{"formula": "delta′-strontium metasilicate", "case": "oxygen self-interstitial (O_{i})", "xc": "r2SCAN with HSE06 band edges", "remark": "further charges may be stable", "ZPL of the conduction-band-to-defect transition (initial charge state -1) [eV]": 3.36, "relaxation energy for electron capture in charge state -1 [eV]": 2.42}
{"formula": "Cd2ZnSe3", "sg": "Imm2", "case": "selenium vacancy defect (Vac_{Se}), 2b (0, 0.5, 0.72)", "xc": "r2SCAN+rVV10 with HSE06 band edges", "ZPL of the conduction-band-to-defect transition (initial charge state +1) [eV]": 1.07, "relaxation energy for electron capture in charge state +1 [eV]": 0.79, "mean phonon energy ħω for electron capture at q = +1 [meV]": 13, "lower bound on the Huang–Rhys factor S for electron capture in charge state +1": 61.7, "classical energy barrier to non-radiative electron capture by the defect in charge state +1 [eV]": 0.02}
{"formula": "Ca2Ti3O8", "sg": "C2/m", "case": "Co on Ti's site, site 2a at 0 0 0", "xc": "r2SCAN with HSE06 band edges", "remark": "further charges may be stable", "ZPL of the conduction-band-to-defect transition (initial charge state 0) [eV]": 2.29, "relaxation energy for electron capture in charge state 0 [eV]": 0.77, "mean phonon energy ħω for electron capture at q = 0 [meV]": 75, "lower bound on the Huang–Rhys factor S for electron capture in charge state 0": 10.3, "classical energy barrier to non-radiative electron capture by the defect in charge state 0 [eV]": 0.75, "PL peak position for radiative electron capture by the 0 charge state [eV]": 1.52}
{"formula": "LiMg2RuH7", "sg": "P63/mmc", "case": "ruthenium antisite on the magnesium site (Ru_{Mg})", "xc": "r2SCAN with HSE06 band edges", "remark": "further charges may be stable", "ZPL of the conduction-band-to-defect transition (initial charge state +1) [eV]": 2.57, "relaxation energy for electron capture in charge state +1 [eV]": 0.86, "mean phonon energy ħω for electron capture at q = +1 [meV]": 69, "lower bound on the Huang–Rhys factor S for electron capture in charge state +1": 12.4, "classical energy barrier to non-radiative electron capture by the defect in charge state +1 [eV]": 0.85, "PL peak position for radiative electron capture by the +1 charge state [eV]": 1.71}